r2SCAN-D4//PBE0-D3(BJ) predicts that the gas-phase reaction Si(iBu)F3 → SiHF3 + Me2C=CH2 (remark: not checked against measurements) has a reaction enthalpy at 298 K of 126.2 kJ/mol.